HSE06-D3(BJ)//r²SCAN+rVV10 run on 6-coordinate surface site on α-AlF3(01-12), reaction Al(SCH3)* + 2 F* → Al vacancy + AlF2(SCH3)(g) at a top Al atom (originally bonded to 6 F), 1.92 nm² cell (remark: not checked against measurements) finished: desorption energy of the etch product = 5.27 eV
HSE06-D3(BJ)//r²SCAN+rVV10 run on HfF4(-111), reaction Hf(NMe2)3* + F* → Hf vacancy + HfF(NMe2)3(g) at a top Hf atom (originally bonded to 6 F), 1.78 nm² cell (remark: not checked against measurements; a state may be metastable) finished: desorption energy of the etch product = 3.40 eV